Computed values

Within r²SCAN+rVV10, wz-AlN:In (8.33 at.% of cations) with In in unbroken [0001] columns (stress-free, Al44In4N48 cell) is found to have a ρ of 3.737 g/cc, an effective polar phonon frequency normal to the c axis of 655 cm⁻¹ and an effective polar phonon frequency along c of 601 cm⁻¹.
Within r²SCAN+rVV10, HfO2 in the tetragonal P42/nmc phase with 6.25% tin substitution on the cation sublattice (clamped to the polar phase's (111) plane at +2% biaxial strain, in its own lowest orientation, one quasi-random Hf30Sn2O64 cell) (remark: the tetragonal cell is distorted, and is tetragonal only on average) is found to have a ρ of 10.221 g/cc and an effective IR-active phonon frequency of 165 cm⁻¹.
wurtzite AlN with Mg on 12.5% of the cation sites and Hf on 12.5% of the cation sites, with the dopants filling whole columns along c (stress-free, Al36Mg6Hf6N48 cell) was studied in r²SCAN+rVV10, where its ρ equals 4.455 g/cc, its effective polar phonon frequency normal to the c axis equals 637 cm⁻¹ and its effective polar phonon frequency along c equals 508 cm⁻¹.
Sc/Ta co-doped tetragonal HfO2 (P42/nmc) with 12.5% Sc and 12.5% Ta on the cation sites (stress-free, one quasi-random Hf24Sc4Ta4O64 cell) was studied in r²SCAN+rVV10 (remark: the tetragonal cell is distorted, and is tetragonal only on average), where its ρ equals 9.772 g/cc and its effective IR-active phonon frequency equals 226 cm⁻¹.